{"formula": "Mg11Ti4O16", "sg": "C2, No. 5", "xc": "r2SCAN+U", "shear modulus of elasticity [GPa]": 118, "Young's modulus [GPa]": 286}
{"formula": "RbF (rubidium fluoride)", "sg": "Cmcm, No. 63", "measured": "RbF (Fm-3m): shear modulus 12.7 GPa; RbF (NaCl structure, Fm-3m): Young's modulus 33.35 GPa (polycrystal, 298 K, Voigt-Reuss-Hill average of single-crystal constants, from single-crystal elastic constants)", "xc": "r²SCAN", "shear modulus of elasticity [GPa]": 12, "Young's modulus [GPa]": 32}
{"formula": "Zr9CoPd8CuPb9", "sg": "I-4m2, No. 119", "xc": "r²SCAN", "shear modulus of elasticity [GPa]": 50, "Young's modulus [GPa]": 131}
{"formula": "Ba3Nb2O7", "sg": "I4/mmm, No. 139", "xc": "r²SCAN", "shear modulus of elasticity [GPa]": 70, "Young's modulus [GPa]": 180}
{"formula": "Sc4ZrO2N4", "sg": "C2/m, No. 12", "xc": "r²SCAN", "shear modulus of elasticity [GPa]": 129, "Young's modulus [GPa]": 314}
{"formula": "CuGaAlPN4", "sg": "I-4, No. 82", "xc": "r²SCAN", "shear modulus of elasticity [GPa]": 112, "Young's modulus [GPa]": 286}
{"formula": "YCuCdAs2", "sg": "P3m1, No. 156", "xc": "r2SCAN+U", "shear modulus of elasticity [GPa]": 30, "Young's modulus [GPa]": 76}
{"formula": "Sn3Sb4", "sg": "P-43m, No. 215", "xc": "r2SCAN+rVV10", "shear modulus of elasticity [GPa]": 18, "Young's modulus [GPa]": 47}
{"formula": "NbMnSb", "sg": "F-43m, No. 216", "xc": "r²SCAN", "shear modulus of elasticity [GPa]": 70, "Young's modulus [GPa]": 173}
{"formula": "Ca2CrTiO6", "sg": "P2_1/c, No. 14", "xc": "r2SCAN+U", "shear modulus of elasticity [GPa]": 110, "Young's modulus [GPa]": 277}
{"formula": "InGeRuO6", "sg": "P-31c, No. 163", "xc": "r²SCAN", "shear modulus of elasticity [GPa]": 86, "Young's modulus [GPa]": 225}
{"formula": "PrPtPb", "sg": "F-43m, No. 216", "xc": "PBEsol", "shear modulus of elasticity [GPa]": 8, "Young's modulus [GPa]": 22}
{"formula": "Cu9CoO5", "sg": "P2/c, No. 13", "xc": "r2SCAN+rVV10", "shear modulus of elasticity [GPa]": 7, "Young's modulus [GPa]": 19}
{"formula": "Cu5FeRh6O13", "sg": "P-6m2, No. 187", "xc": "r2SCAN+U", "shear modulus of elasticity [GPa]": 48, "Young's modulus [GPa]": 134}
{"formula": "Ba4Be3Si20", "sg": "Pm-3n", "xc": "r²SCAN", "shear modulus of elasticity [GPa]": 62, "Young's modulus [GPa]": 148}
{"formula": "Mg14AlCr3O6(CO3)14", "sg": "R3, No. 146", "xc": "r²SCAN", "shear modulus of elasticity [GPa]": 72, "Young's modulus [GPa]": 180}